| formula | symmetry | functional | calculated band gap E_g [eV] |
|---|---|---|---|
| KSnO(AsO₄) | Pna2₁ | r²SCAN | 3.16 |